Computed values

| crystal | system | theory | remark | nuclear quadrupole coupling constant (NQCC) of gallium-69 [MHz] | ∫(ρ↑ − ρ↓) dV over the atom's Voronoi cell [electrons] |
|---|---|---|---|---|---|
| monoclinic gallia | Sn(Ga)-O(i) pair, charge 0, spin 1/2, on the Ga site with 6 O at a mean 2.00 Å, about C1 symmetry, nucleus: Ga with 6 O at 1.93 to 2.10 Å, 2.77 Å from the atom with the most spin | DD-PBE0 on HSE06 geometries | this charge is never the stable one | 15.5 | -0.003 |
| wurtzite gallium mononitride | Ge(Ga)-F(i) pair, charge +1, spin 1/2, about C1 symmetry, nucleus: Ga with 4 N at 1.95 to 1.97 Å, 2.65 Å from the atom with the most spin | DD-PBE0 on HSE06 geometries | this charge is never the stable one | -3.05 | -0.001 |